Simulation summary

| crystal | space group | system | method | remark | ¹⁴N Fermi contact hyperfine constant [MHz] | axial part b of the ¹⁴N hyperfine interaction (A∥ = a_iso + 2b) [MHz] |
|---|---|---|---|---|---|---|
| wurtzite GaN | No. 186 | Al(Ga)-Be(Ga) complex, charge 0, spin 1/2, about Cs symmetry, nucleus: N with 1 Al at 1.89 Å and 2 Ga at 1.94 Å, with the most spin | r2SCAN on HSE06 geometries | in a test radical the isotropic part was over 25% off the all-electron value | 49.0 | 34.4 |